Computed values

KAg2PSe4(100) slab in I-42m, no. 121, t_film = 6.8 Å; DFT-PBEsol; IP: 4.63 eV
BaZrN<sub>2</sub> (barium zirconium nitride) in P4/nmm, (100) facet, film thickness 8.3 Å; DFT-r2SCAN; IP: 2.84 eV
Cu<sub>2</sub>SrSiS<sub>4</sub> (100) surface in I-42m, film thickness 6.1 Å; DFT (LDA); E<sub>vac</sub> − E<sub>CBM</sub>: 3.36 eV
cubic Al<sub>3</sub>Ti, Ag<sub>Ti</sub> defect, 1 of 8 replaced; DFT-PBEsol; density of states N(E) averaged over approximately E<sub>F</sub> ± 0.4 eV: 0.499 states/eV per atom